orthorhombic LaFeO₃(100)/tetragonal Ga₂AsP(112) [zincblende (110)] stack / r2SCAN+rVV10 / ideal work of separation 1.41 J m⁻² / minimum interfacial distance 1.95 angstrom / interface dipole -1.51 eV
tetragonal Pd₄Se(001)/tetragonal BaO₂(001) stack / r2SCAN+rVV10 (remark: this method failed a lab check: work of separation) / ideal work of separation 1.01 J m⁻²
orthorhombic Ca₂Si(100)/tetragonal LaOCl(001) stack / r2SCAN+rVV10 / ideal work of separation 0.38 J m⁻² / minimum interfacial distance 2.79 angstrom / interface dipole -0.33 eV
orthorhombic Ru₄Si₃(001)/rhombohedral Ni₃S₂(101̄1) stack / r2SCAN+rVV10 / ideal work of separation 2.54 J m⁻² / minimum interfacial distance 2.26 angstrom / interfacial contact potential -0.14 eV
tetragonal Si₃Ge(112) [diamond structure (110)]/cubic PrN(100) stack / r2SCAN+rVV10 / ideal work of separation 1.41 J m⁻² / minimum interfacial distance 1.74 angstrom / interface dipole 2.17 eV
trigonal Ag₂BaS₂(0001)/antiperovskite K₃OI(100) stack / r2SCAN+rVV10 / ideal work of separation 1.02 J m⁻² / minimum interfacial distance 2.13 angstrom / interface dipole 1.95 eV
I4/mcm Nb5Si3(110) on P6/mmm MgB2(10-10) / r2SCAN+rVV10 / ideal work of separation 4.87 J m⁻² / minimum interfacial distance 2.11 angstrom / interfacial contact potential -0.71 eV
NiAl(110)/Ta-terminated CuAl2-type Ta₂B(001) interface / r2SCAN+rVV10 / ideal work of separation 3.88 J m⁻² / effective work of adhesion min(W_sep, 2γ_metal) 3.88 J m⁻² / wetting angle 19 degrees / interfacial distance 2.29 angstrom
R-3m Bi2GeTe4(0001) on R-3 ZnTiO3(0001) / r2SCAN+rVV10 / ideal work of separation 0.41 J m⁻² / minimum interfacial distance 2.92 angstrom / interface dipole -0.62 eV
rock-salt NaH(100)/tetragonal Ba₂HfS₄(001) stack / r2SCAN+rVV10 / ideal work of separation 0.32 J m⁻² / minimum interfacial distance 2.89 angstrom / interface dipole -0.01 eV
cubic ZnSe(100)/zinc-blende AlSb(110) stack / r2SCAN+rVV10 / ideal work of separation 0.70 J m⁻² / minimum interfacial distance 2.37 angstrom / interface dipole 1.12 eV
cubic LaS(100)/Cu3Au-type PaIr₃(100) stack / r2SCAN+rVV10 / ideal work of separation 3.29 J m⁻² / minimum interfacial distance 3.03 angstrom / interfacial contact potential -3.06 eV
cubic HoTl(100)/tetragonal VNi₃(001) stack / r2SCAN+rVV10 / ideal work of separation 3.72 J m⁻² / minimum interfacial distance 2.43 angstrom / interfacial contact potential -1.29 eV
fcc Co(111)/hexagonal WC(112̄0) stack / r2SCAN+rVV10 / ideal work of separation 4.51 J m⁻² / minimum interfacial distance 1.91 angstrom / interfacial contact potential 0.37 eV
hexagonal WC(101̄0)/γ-AgI(100) stack / r2SCAN+rVV10 (remark: this method failed a lab check: work of separation) / ideal work of separation 0.90 J m⁻²
trigonal CaCd₂As₂(101̄1)/tetragonal Ba₂ZrO₄(001) stack / r2SCAN+rVV10 / ideal work of separation 0.88 J m⁻² / minimum interfacial distance 2.31 angstrom / interface dipole 2.92 eV
hexagonal PdTe(101̄0)/hexagonal WSe₂(0001) stack / r2SCAN+rVV10 (remark: this method failed a lab check: work of separation) / ideal work of separation 0.31 J m⁻²
Pbcm PbO(100) on Fm-3m BaS(100) / r2SCAN+rVV10 / ideal work of separation 0.31 J m⁻² / minimum interfacial distance 3.69 angstrom / interface dipole 0.37 eV
rhombohedral MoB₂(101̄4)/tetragonal Zr₃GeO₈(101) stack / r2SCAN+rVV10 (remark: this method failed a lab check: work of separation) / ideal work of separation 1.62 J m⁻²
P42/nmc HgI2(001) on P-3m1 BaMg2P2(10-11) / r2SCAN+rVV10 / ideal work of separation 0.52 J m⁻² / minimum interfacial distance 2.57 angstrom / interface dipole 1.69 eV
Fm-3m TiN(100) on Pnma PbCl2(100) / r2SCAN+rVV10 (remark: this method failed a lab check: work of separation) / ideal work of separation 0.66 J m⁻²
tetragonal GeO₂(100)/orthorhombic Al₄CO₄(010) stack / r2SCAN+rVV10 / ideal work of separation 1.34 J m⁻² / minimum interfacial distance 1.72 angstrom / interface dipole 0.54 eV
Rh(111)/FeSi-type RhSi(001) interface / r2SCAN+rVV10 (remark: this method failed its lab check) / ideal work of separation 4.32 J m⁻² / effective work of adhesion min(W_sep, 2γ_metal) 4.32 J m⁻² / wetting angle 52 degrees
Ba(110) on SiC(110) (zinc blende structure) / r2SCAN+rVV10 (remark: this method failed its lab check) / ideal work of separation 2.03 J m⁻² / effective work of adhesion min(W_sep, 2γ_metal) 0.80 J m⁻² / wetting angle 0 degrees
chalcopyrite CuBS₂(110)/tetragonal LaCuOS(001) stack / r2SCAN+rVV10 / ideal work of separation 0.75 J m⁻² / minimum interfacial distance 2.18 angstrom / interface dipole 0.39 eV
hexagonal WSe₂(0001)/γ-Bi₂MoO₆(100) stack / r2SCAN+rVV10 / ideal work of separation 0.39 J m⁻² / minimum interfacial distance 3.03 angstrom / interface dipole -0.22 eV
tetragonal YSi₂(001)/bcc Na(100) stack / r2SCAN+rVV10 / ideal work of separation 0.97 J m⁻² / minimum interfacial distance 2.79 angstrom / interfacial contact potential 1.84 eV
cubic YH₂(111)/tetragonal TaO₂(100) stack / r2SCAN+rVV10 / ideal work of separation 1.55 J m⁻² / minimum interfacial distance 1.91 angstrom / interfacial contact potential -1.73 eV
cubic Ti₂C(100)/bcc Nb(110) stack / r2SCAN+rVV10 / ideal work of separation 3.62 J m⁻² / minimum interfacial distance 2.19 angstrom / interfacial contact potential -0.86 eV
rock-salt MgO(100)/stannite Cu₂CdSnTe₄(001) stack / r2SCAN+rVV10 / ideal work of separation 0.40 J m⁻² / minimum interfacial distance 2.03 angstrom / interface dipole -0.79 eV
Ir(001)/C(111) (diamond type) interface / r2SCAN+rVV10 (remark: this method failed its lab check) / ideal work of separation 2.99 J m⁻² / effective work of adhesion min(W_sep, 2γ_metal) 2.99 J m⁻² / wetting angle 99 degrees
hexagonal V₂AlC(0001)/C15 YNi₂(111) stack / r2SCAN+rVV10 / ideal work of separation 3.52 J m⁻² / minimum interfacial distance 2.56 angstrom / interfacial contact potential 1.17 eV